rhenium rhodium cobalt silicide ReRhCoSi (space group No. 216) by DFT (r2SCAN) -> average volume per atom 13.3 A^3/atom
LaNRh2Si2 (space group No. 139), +4.5% biaxial strain in the (100) plane by hybrid DFT (HSE06) -> lowest zone-centre optic mode frequency (negative when imaginary) 90.66 cm^-1
Au3PS4 (space group Pmn21) by optB88-vdW -> effective mass of electrons 1.34 m_0
CdIn4P4S (space group No. 160) by DFT-PBEsol -> lowest zone-centre optic mode frequency (negative when imaginary) 35.67 cm^-1, directionally averaged lattice thermal conductivity κ_L at 300 K 21.49 W/m-K, κ_ph(300 K) perpendicular to the c axis 23.76 W/m-K, average κ_L at 300 K (isotopically pure) 21.96 W/m-K
Ba2AgAu4Bi3 intermetallic (space group No. 115) by DFT-PBEsol -> formation energy from the elements -0.48 eV atom⁻¹
CHfSbTa (space group No. 186) by DFT (r2SCAN) -> formation energy from the elements -0.64 eV atom⁻¹
Ru3Co2Al5 intermetallic (space group No. 10) by DFT (r2SCAN) -> density ρ 7.357 g cm⁻³, mean NN distance 2.505 Å, lattice constant a 6.534 Å, b-axis lattice constant 2.937 Å, c lattice constant 6.539 Å, lattice angle β of the conventional cell 90.02 degrees
Ge3Mg4SiSr4 (space group No. 6) by PET-OMAD-S (machine-learned potential) -> average volume per atom 25.0 A^3/atom
GeIn4P2S (space group No. 121) by mBEEF -> theoretical VBM–CBM gap 0.69 eV
Al5P4As (space group Imm2) by DFT-PBEsol -> lowest zone-centre optic mode frequency (negative when imaginary) 87.07 cm^-1
rubidium scandium telluride RbScTe2 (space group No. 194), -0.8% biaxial strain in the (0001) plane by PET-OMAD-S (machine-learned potential) -> average volume per atom 32.4 A^3/atom
TiNiCo4 (space group F-43m) by WC (remark: doubtful) -> total magnetic moment per atom 0.90 μ_B/atom